Simulation summary

According to DFT (r2SCAN), a Zn atom (bonded to 4 O; 2.49 Å from the defect) at an O vacancy holding two H (charge 0; as two H on metals; the missing O was bonded to 2 In and 2 Zn; nearest metals Zn at 1.9 Å, In at 2.1 Å, In at 2.2 Å, Zn at 3.0 Å and Zn at 3.3 Å) in a-In-Zn-O (cation ratio In:Zn = 1:2) (remark: not checked against measurements; a learned potential made the glass; with the core hole its sign may differ) has an initial-state Zn 1s core-level binding energy shift relative to the Zn average in the defect-free film of -0.15 eV and a defect-induced initial-state shift in the Zn 1s binding energy of the same atom of -0.32 eV.

According to r2SCAN+rVV10, monoclinic (P21/c) HfO2 with uncompensated vacancies on 1.56% of the O sites (stress-free, Hf32O63 cell) (remark: not checked against measurements) has a B_H of 183 GPa and a G_H of 103 GPa.

According to r2SCAN+rVV10, a free-standing (001) slab of tetragonal (P42/nmc) Hf0.5Zr0.5O2 with 6 cation layers (indices in the a, b, c = 3.6, 3.6, 5.2 Å setting, Hf/Zr alternating plane by plane, after adsorption of 2 HF per side per 26 Å² cell) (remark: not checked against measurements; it may have no barrier to the lower form; only metastable) has a ⟨d_bond⟩ in cation layer 1 from the surface (both faces averaged) of 2.112 Å, a ⟨d_bond⟩ in cation layer 2 from the surface (both faces averaged) of 2.154 Å and a ⟨d_bond⟩ in cation layer 3 from the surface (both faces averaged) of 2.163 Å.

At the r2SCAN+rVV10 level, the etch step (*O)2Si(OH)2 + H2O(g) → (*O)Si(OH)3 + *OH (H2O breaking the Si-O back bond, with a neighbouring group of the surface as the proton's relay) on α-quartz SiO2(0001) surface with 9.7 geminal OH groups per nm² (1.44 nm² surface cell) shows a Si-O distance at the transition state (a bond that the reaction forms) of 1.75 Å, a O-H distance at the transition state (a bond that the reaction forms, shorter of two) of 1.14 Å, a O-H distance at the transition state (a bond that the reaction forms, longer of two) of 1.32 Å, a O-H distance at the transition state (a bond that the reaction breaks, shorter of two) of 1.10 Å, a O-H distance at the transition state (a bond that the reaction breaks, longer of two) of 1.32 Å and a silicon–oxygen separation in the transition state for the bond that breaks of 1.93 Å.

According to optB88-vdW//rev-vdW-DF2, the surface reaction MoO2(CH3)Cl_ads → MoO2Cl_ads + CH3_ads over Mo(110) (remark: the same calculation in rev-vdW-DF2 missed its lab check; the barrier may be too low, as DFT didn't follow the whole path) has an E_a from the adsorbed reactant of 0.35 eV.

At the rev-vdW-DF2 level, P in place of one Al atom 4.4 Å below the Al/Ir-terminated IrAl(110) surface shows a perpendicular height of phosphorus measured from the outermost atoms of the clean surface of -4.36 Å, an off-site displacement of P of 0.04 Å, a P–Ir nearest-neighbour distance of 2.42 Å, an atoms-in-molecules (AIM) charge of phosphorus of 0.18 e and a Δr_max (host atoms) of 0.10 Å.

At the HSE06 + Boltzmann transport with a constant mean free path level, TiPdSi (Pnma, No. 62) (r²SCAN meta-GGA geometry, axes labelled c, a, b from longest to shortest) (remark: the same calculation in r2SCAN missed its lab check) shows a single-band carrier concentration at 295 K from the absolute value of the mean R_H of 0.0854 ×10²² cm⁻³ and a 295 K Hall mobility per nm of MFP of 5.51 cm² V⁻¹ s⁻¹.

At the r2SCAN ΔSCF on r2SCAN+rVV10 geometries level, an N atom (bonded to 2 C and Hf; N-C 1.36 to 1.46 Å, N-Hf 2.18 Å; one of 2 alike) of intact adsorbed HfCp(NMe2)3 on Ir(111), with a quarter layer of O in fcc hollows (2×2) (coverage 0.98 per nm²) (remark: not checked against measurements) shows a shift in nitrogen 1s binding energy from that of nitrogen bonded to 2 C and Hf in cyclopentadienyltris(dimethylamido)hafnium vapour, on adding the work function of the surface without the adsorbate of 0.17 eV, an initial-state part of the N 1s shift (relative to N bonded to 2 C and Hf in gaseous HfCp(NMe2)3, after adding the adsorbate-free surface's work function) of 2.58 eV and a final-state (screening) part of the N 1s shift (relative to N bonded to 2 C and Hf in gaseous HfCp(NMe2)3, after adding the adsorbate-free surface's work function) of -2.41 eV.

According to LAK on r2SCAN geometries, an In atom (bonded to 5 O; 3.71 Å from the defect) at an O vacancy holding two H (charge +2; as one H on metal and a hydroxyl; the missing O was bonded to 4 In; nearest metals In at 2.3 Å, In at 2.3 Å, In at 2.3 Å, In at 2.6 Å and Ga at 3.6 Å) in low-density amorphous InGaZnO4 (5.53 g/cm³) (remark: such values missed their lab check, which had only other elements; a learned potential made the glass) has a ¹¹⁵In NQCC (C_Q) of 224 MHz.

At the rev-vdW-DF2 level, an ordered monolayer of the thiol C10H5F17S (R-SH → RS* + H*, R = 1H,1H,2H,2H-perfluorodecyl, H* on a surface anion) on pristine (101) face of TiO2 in the anatase structure (3.45 × 10¹⁴ molecules/cm², 2 per cell) (remark: protons moved, so the layer isn't quite the equation's product) shows a number of gauche torsions along the tails, N_g of 0 per cell, a mean number of surface anchoring bonds of 1 per molecule and an average S(molecule)–Ti(surface) bond distance of 2.60 Å.

According to hybrid DFT (HSE06), an N vacancy in a stack of monoclinic ZrO2(010) between TiN(001) electrodes with 5.5 more O per nm² (located in the electrode at a distance of 4.3 Å from interface #1, CN = 6 (Ti), areal concentration 9.2×10¹³ cm⁻²) (remark: one site in one model; not checked against measurements) has a defect formation energy, E_F set by the metal electrode, μ from the total energy of the N2 molecule of 2.96 eV.

According to PBEsol ΔSCF on r2SCAN+rVV10 geometries, a C atom (bonded to O and Co, and to 3 Ru of the surface; one of 2 alike) of intact adsorbed CoCp(CO)2 on Ru(0001)-p(2×2)-O (θ = 1/4, hcp sites) (at a coverage of 0.99/nm²) (remark: not checked against measurements) has a C 1s BE shift with respect to C bonded to O and Co in CoCp(CO)2 vapor, with the adsorbate-free surface's WF added of -1.97 eV.

According to RPBE//rev-vdW-DF2, the bond scission of adsorbed CH3N(CH2)CH2 that gives CH3N(CH)CH2* and H* on nickel (111) has an E_a from the adsorbed reactant of 0.58 eV.

At the rev-vdW-DF2 level, the reaction MoO2Cl2* + SiH3* → MoO2Cl* + SiH3Cl* on Mo/Si-terminated tetragonal MoSi2(110) (remark: this method puts whole depositions too far uphill) shows a reaction energy with each species adsorbed separately of 0.17 eV.

According to r2SCAN + a Boltzmann size-effect model, Pt2Mo-type VNi2 (Immm) ((100) top surface, current in that plane and perpendicular to [010], single crystal with fully diffuse surfaces) (remark: not checked against measurements; its bulk resistivity comes from a calculation that missed its lab check) has a resistivity at 295 K for a film thickness of 5 nm of 70.2 μΩ-cm, a resistivity at 295 K for a film thickness of 10 nm of 56.6 μΩ-cm and a resistivity at 295 K for a film thickness of 20 nm of 49.6 μΩ-cm.

At the optB86b-vdW on r2SCAN geometries level, Al diffusion via vacancies in TiN (Fm-3m, No. 225) (substituting for N, as a complex with a vacant N site) (remark: the same calculation in r2SCAN missed its lab check) shows an E_a for diffusion at constant c_v of 2.02 eV.

At the hybrid DFT (HSE06) level, Sn on Zr's site in monoclinic ZrO2 (P21/c) (charge +1, spin 1/2, about C1 symmetry, nucleus: O with 3 Zr at 2.05 to 2.22 Å, 2.65 Å from the atom with the most spin) shows a p-orbital spin population in the atom's PAW sphere of 0.074 electrons.

According to CCSD(T)//ωB97X-D3(BJ), gaseous RuMeCl3 (name: trichloro(methyl)ruthenium) (remark: not checked against measurements; a ground state's spin is unsure; spin-contaminated) has a vertical electron affinity of 2.47 eV.

According to CCSD(T)//ωB97X-D3(BJ), the gas-phase dissociative ionization e⁻ + Mo(Me-amd) → Mo + Me-amd⁺ (rearranged) + 2 e⁻ (Me-amd: N,N'-dimethylacetamidinato) (remark: not checked against measurements) has a thermodynamic energy threshold E_thr at 0 K of 10.99 eV.

At the DD-PBE0 on HSE06 geometries level, Au on Si's site next to interstitial H in diamond cubic Si (Fd-3m) (charge +1, spin 1/2, about C1 symmetry, nucleus: Si with 4 Si at 2.34 to 2.36 Å, 6.05 Å from the atom with the most spin) shows an atomic spin population (Voronoi partitioning) of 0.036 electrons.

According to PBE0-D3(BJ), the gas-phase reaction Si(OH)2 → Si(OH) + OH (remark: not checked against measurements) has a BDE at 298 K of 507.0 kJ mol⁻¹ and a ΔS_rxn at 298 K and 1 bar of 152 J/(mol K).

According to DFT (r2SCAN), layered hexagonal (held flat) AlN with Ca on 16.7% of the cation sites and Zr on 16.7% of the cation sites (stress-free, one quasi-random Al32Ca8Zr8N48 cell) (remark: not checked against measurements) has an a-axis length of 3.485 Å and a c-axis length of 4.429 Å.

According to rev-vdW-DF2, the reaction MoH(NH2)Cp2* + H* → Mo(NH2)Cp2* + H2* on Mo/N-terminated β-Mo2N(001) (remark: this method puts whole depositions too far uphill) has a reaction energy with each species adsorbed separately of 0.43 eV.

At the CCSD(T)//ωB97X-D3(BJ) level, the gas-phase dissociative electron attachment e⁻ + AlCl2(NH2) → AlCl(NH2)⁻ + Cl (remark: not checked against measurements) shows a thermodynamic energy threshold E_thr at 0 K of 3.37 eV.